First-principles data

HSE06 hybrid DFT predicts that Cd on the In site in tetragonal BiIn2Mg in P4/mmm (1 in 16) has a substitution energy E_sub of 0.06 eV.
DFT (PBEsol) gives Bi substituting for Ge in GeSi4C4Sn in Cm (1 in 5) a substitution energy E_sub of 1.82 eV.
DFT-LDA gives Co on the Si site (site 7 of 10) in orthorhombic SnGeSi10 in Pmm2 (1 in 20) (remark: doubtful: it includes the strain energy of another functional's geometry) a substitution energy E_sub of 1.54 eV.
r²SCAN+rVV10 predicts that Pb on the Sb site (next to 4 Se and 2 Te) in triclinic Bi4Sb2Se4Te5 in P1 (1 in 4) has a substitution energy E_sub of -0.45 eV.
DFT (PBEsol) predicts that Ta on the Hf site (8-fold site) in hexagonal In3Hf5 in P63/mcm (1 in 20) has a substitution energy E_sub of 0.35 eV.
PET-OMat-S (machine-learned potential) gives Mn on the Ni site in rhombohedral Sn4AgNi2 in R-3m (1 in 8) a substitution energy E_sub of 1.01 eV.
r2SCAN meta-GGA predicts that O on the N site (site 6 of 7) in monoclinic TiZr5HfN7 in Cm (1 in 21) has a substitution energy E_sub of -1.41 eV.
HSE06 hybrid DFT gives Pb on the Sb site in monoclinic Cu5Sb in C2/m (1 in 6) (remark: doubtful: it includes the strain energy of another functional's geometry) a substitution energy E_sub of 0.66 eV.
DFT (PBEsol) gives Ag on the Ni site in tetragonal Ni2ZrSi2 in I4/mmm (1 in 10) a substitution energy E_sub of 1.93 eV.
PET-OMat-S+D3(BJ) (machine-learned potential) gives Se substituting for S in RbTlS in P3m1 (1 in 9) a substitution energy E_sub of 0.09 eV.
PET-OMat-S (machine-learned potential) gives Mn on the Ir site in tetragonal Zn4Ni2Ir in I4/mmm (1 in 4) a substitution energy E_sub of 1.29 eV.
DFT (PBEsol) predicts that Cl on the I site in orthorhombic CsH2I in Pmmn (1 in 8) has a substitution energy E_sub of -0.55 eV.
PET-OMat-S (machine-learned potential) gives Ga on the In site in hexagonal In3Hf10Sb3 in P-62m (1 in 6) a substitution energy E_sub of -0.86 eV.
r²SCAN+SOC predicts that Cu on the Au site in trigonal SnAu2In2 in P-3m1 (1 in 12) (remark: doubtful: it includes the strain energy of another functional's geometry) has a substitution energy E_sub of 0.71 eV.
PET-OMat-S (machine-learned potential) predicts that Cd on the Y site in ThSi2-type YSi2 in I41/amd (1 in 18) has a substitution energy E_sub of 3.60 eV.
DFT (PBEsol) predicts that As on the Si site in hexagonal WSi2 (1 in 18) has a substitution energy E_sub of 1.85 eV.
BEEF-vdW gives Mg on the Ga site (site 1 of 4) in monoclinic AlGa2AsSb2 in Pm (1 in 8) (remark: doubtful: it includes the strain energy of another functional's geometry) a substitution energy E_sub of 0.51 eV.
DFT (PBEsol) predicts that C on the O site (4-fold site) in MgSiO3 perovskite (1 in 24) has a substitution energy E_sub of 8.96 eV.
rMS-RPBEl predicts that Sb substituting for Pd (site 2 of 2) in D024 TiPd3 in P63/mmc (1 in 36) (remark: doubtful: it includes the strain energy of another functional's geometry) has a substitution energy E_sub of 1.27 eV.
HSE06+D3(BJ) predicts that As on the Bi site (site 2 of 2) in trigonal Bi2SbSe3 in P-3m1 (1 in 12) has a substitution energy E_sub of 0.91 eV.
HSE06 hybrid DFT predicts that Pb substituting for Ti in rhombohedral BaTiO3 in R3m (1 in 7) (remark: doubtful: it includes the strain energy of another functional's geometry) has a substitution energy E_sub of 7.91 eV.
DFT (PBEsol) gives Ge substituting for C (next to 6 V) in NbVC in P3m1 (1 in 12) a substitution energy E_sub of 3.54 eV.
r²SCAN+SOC predicts that P on the C site (site 3 of 3) in triclinic Sn3Si4C3 in P1 (1 in 9) (remark: doubtful: it includes the strain energy of another functional's geometry) has a substitution energy E_sub of -0.81 eV.
MACE-MPA-0 (machine-learned potential) gives Nb on the Ta site in trigonal TaZrHfSe6 in P3m1 (1 in 4) (remark: doubtful: it includes the strain energy of another functional's geometry) a substitution energy E_sub of -0.12 eV.